Calculated properties

| crystal | case | theory | remark | result |
|---|---|---|---|---|
| a parallel bilayer of WS2 midway between AbA BcB and AbA CaC stacking | at -2% biaxial strain, sites lettered from the bottom, anions in capitals | rev-vdW-DF2 | not checked against measurements; sensitive to the choice of valence shells | energy relative to AbA BcB stacking 14.11 meV per unit cell; interlayer spacing between the facing atomic planes 3.191 Å |
| parallel bilayer of H-WTe2 on H-MoTe2 with its upper layer shifted 7/12 of the cell's long diagonal from AbA AbA stacking | sites lettered from the bottom, anions in capitals, strained to a common lattice, AbA BcB is at 1/3 | r²SCAN+rVV10 | not checked against measurements | energy relative to AbA BcB stacking 8.75 meV per unit cell; interlayer spacing between the facing atomic planes 3.650 Å; electrostatic potential step (vacuum above minus below) 66.2 mV |